Calculated properties

Q: What does rev-vdW-DF2 give for the reaction Ir(cod)(Cp)* → Ir(cod)* + (Cp)* on Ir(211) precovered with 7.7 O per nm² (1.82 nm² cell, cod: 1,5-cyclooctadiene) (remark: DFT didn't follow the whole path)?
A: The stretched Ir-C bond length in the TS geometry (bond breaking) is 2.71 Å, the rigid-slab imaginary frequency at the first-order saddle point, given as a positive number is 127 cm-1, the transition-state net Bader charge of the adsorbate is 0.78 e and the zero-point vibrational energy correction to the forward reaction barrier is -0.01 eV.